Simulation summary

With PET-MAD-S 1.6 (machine-learned potential), we obtain for monoclinic Al6N3As2Sb [Cm, monoclinic] (remark: without LO-TO splitting) a top zone-centre optical mode of 722 cm⁻¹.

Calculations on cubic Nb6PdGa [Pm-3, cubic] with PET-OMat-S (machine-learned potential) (remark: without LO-TO splitting) yield a top zone-centre optical mode of 247 cm⁻¹.